{"formula": "Rb₂ZrI₄Br₂", "sg": "I4/mmm", "xc": "r2SCAN+rVV10", "valence-band separation Ev1 − Ev2 [eV]": 0.15}